BaSrIrMg in R3m (-2.4% biaxial strain in the (0001) plane) was studied in vdW-DF2, where its calculated energy gap equals 0.00 eV.
Within optPBE-vdW, Sr2HfBiO6 in P-1 is found to have a calculated energy gap of 0.00 eV.
Within HISS, CsPuCO5 in P6_3/mmc is found to have a calculated energy gap of 6.04 eV.
RuIn3 in P4_2/mnm (+1% equibiaxial strain in (110)) was studied in WC, where its calculated energy gap equals 0.20 eV.
Ni2Cu3 in Immm ((100) in-plane biaxial strain of +2%, no out-of-plane cell relaxation) was studied in GGA-PBEsol, where its calculated energy gap equals 0.00 eV.
YTiPt6 in P4/mmm was studied in r²SCAN, where its calculated energy gap equals 0.00 eV.
Experiment gives unstrained Ag5SbS4 (stephanite, Cmc21) a band gap of 1.6 eV. Ag5SbS4 in C2/m (under uniaxial strain of +2% in the [100] direction, other dimensions fixed) was studied in GGA-PBEsol, where its calculated energy gap equals 0.00 eV.
Ga3Al3Sb2PAs3 in Cm (uniaxially strained by -3% along [100]) was studied in evGW0@PBEsol, where its calculated energy gap equals 1.03 eV.